Calculated properties

formula, system, functional, remark, ¹⁷O quadrupole coupling constant (C_Q) [MHz], EFG tensor asymmetry
amorphous InGaZnO4, "O atom (bonded to 2 In and 2 Zn; 3.81 Å from the defect) at interstitial H (charge +1; as a hydroxyl; nearest metals Zn at 2.2 Å, In at 2.5 Å, In at 2.6 Å, Ga at 2.6 Å and In at 2.7 Å)", r²SCAN, such values missed their lab check; a learned potential made the glass, -3.19, 0.03